crystal; space group; case; functional; result
KPb2Br5; I4/mcm; -; r2SCAN+rVV10; band centre from the valence band top (filled shells, Br 4p) -1.43 eV
Zr2Al3C4; P6_3/mmc; -; r2SCAN meta-GGA; "states at the Fermi level per eV per atom of its element (Zr 4d) 0.30; states at the Fermi level per eV per atom of its element (Al 3p) 0.009; states at the Fermi level per eV per atom of its element (C 2p) 0.061"
Zr3WMn8; P1; -; r2SCAN meta-GGA; formation energy -0.04 eV per atom
MoNi6Sb; Pmm2; 121Sb Mössbauer spectrum; r2SCAN meta-GGA; "isomer shift against InSb (Sb) 3.89 mm/s; quadrupole coupling (Sb) 0.59 mm/s; field gradient Vzz (Sb) -1.36 ×10²¹ V/m²; field gradient's asymmetry (Sb) 0.28"